Within r²SCAN+U, F$_{5}$MgV (space group P2$_{1}$/c) is found to have a μ_V of 1.50 Bohr magnetons.
MnNi$_{6}$Zn$_{3}$ (space group P2$_{1}$/m) was studied in r2SCAN meta-GGA, where its μ_Mn equals 3.61 Bohr magnetons.
Cs$_{2}$NpO$_{10}$S$_{2}$ (space group P2$_{1}$/c) was studied in r²SCAN+U, where its μ_Np equals 0.80 Bohr magnetons.
Co$_{4}$Ga$_{3}$Nb (space group R$\bar{3}$m) was studied in r2SCAN meta-GGA, where its μ_Nb equals -0.11 Bohr magnetons.
MnAu$_{2}$(CN)$_{8}$·8H$_{2}$O (space group P$\bar{1}$) was studied in r²SCAN+rVV10, where its μ_Mn equals 4.21 Bohr magnetons.
AlMn$_{2}$Pd$_{4}$Sn (space group R$\bar{3}$m) was studied in r2SCAN meta-GGA, where its μ_Mn equals 4.11 Bohr magnetons and its μ_Sn equals -0.04 Bohr magnetons.
Co$_{4}$Zn$_{9}$Zr$_{11}$ (space group Cmmm) was studied in r2SCAN meta-GGA, where its μ_Co equals 0.17 Bohr magnetons.
Within r2SCAN meta-GGA, BaMnCoP2 (space group I-4m2) is found to have a μ_Ba of 0.03 Bohr magnetons, a μ_Mn of 3.13 Bohr magnetons, a μ_Co of -1.41 Bohr magnetons and a μ_P of -0.08 Bohr magnetons.